Relaxed structures from a DFT study of the gas-phase abstraction Ta((CH3)3CN)(N(CH3)2)3 + OH → Ta((CH3)3CN)(CH3NCH2)(N(CH3)2)2 + H2O

They can include metastable forms and fragments. Learned potentials proposed many of the starting structures.

The reactants' complex (10 C, 28 H, 4 N, 1 O and 1 Ta atoms, doublet), relaxed in ωB97X-D3(BJ):
44
pbc="F F F"
Ta 0.514 -0.547 0.405
C -0.312 2.381 -2.364
H 0.773 2.559 -2.313
H -0.687 2.78 -3.322
H -0.787 2.939 -1.542
C -0.613 0.879 -2.229
C 0.065 0.103 -3.369
H -0.146 -0.974 -3.27
H 1.156 0.24 -3.328
H -0.293 0.442 -4.356
C -2.133 0.652 -2.282
H -2.632 1.201 -1.469
H -2.553 0.996 -3.242
H -2.36 -0.42 -2.168
N -0.116 0.411 -0.963
C 3.349 -0.714 1.27
H 2.778 -1.326 1.989
H 3.84 0.094 1.847
H 4.151 -1.361 0.858
N 2.486 -0.187 0.233
C 3.207 0.63 -0.716
H 3.708 1.486 -0.219
H 3.996 0.053 -1.241
H 2.515 1.031 -1.468
C -2.124 -2.723 0.384
H -1.27 -3.399 0.262
H -2.696 -2.681 -0.563
H -2.816 -3.089 1.164
N -1.651 -1.402 0.698
C -2.685 -0.499 1.127
H -3.621 -0.654 0.563
H -2.346 0.539 1.029
H -2.9 -0.691 2.196
C 0.191 -0.369 3.347
H 0.978 0.003 4.034
H -0.766 -0.368 3.911
H 0.427 -1.425 3.12
N 0.105 0.409 2.131
C -0.212 1.798 2.357
H 0.568 2.308 2.958
H -1.172 1.919 2.903
H -0.295 2.326 1.396
O 0.768 -2.525 0.298
H 1.609 -2.825 -0.059
